Simulation summary

HSE06 (partly with r²SCAN force constants) + T-matrix and Boltzmann transport run on 4H-carborundum, substitutional hydrogen impurity at the carbon site, 4H, C k site, +1 charge state, off-center H, free-carrier scattering neglected, directionally averaged (remark: the same calculation in r2SCAN missed its lab check on dopants that give free carriers; the defect's scattering is probably a little low; from a small supercell, whose images affect the defect strongly; rough, as an atom is too loosely held to be harmonic) finished: defect density threshold for 10% suppression of κph at T = 300 K = 1.2e+18 cm^-3, defect density threshold for 50% suppression of κph at T = 300 K = 2.2e+19 cm^-3